| Compound | Space group | Case | Functional | Result |
|---|---|---|---|---|
| tetragonal In2GaTe3 | I4/mmm | - | PBEsol | volume 27.5 Å³ per atom |
| orthorhombic WNiSi | Pnma | - | HSE06 | calculated band gap 0.00 eV |
| Sc2SiSe | R-3m | (11-20) surface, 11.3 Å film | r2SCAN | mean distance to the nearest neighbour 2.658 Å; distance between the film's outermost nuclei 9.894 Å; shortest distance between two atoms 2.558 Å |
| HfPtPb | - | (110) film, about 11 Å thick, with Ge for the outermost Pb | HSE06 | calculated band gap 0.00 eV |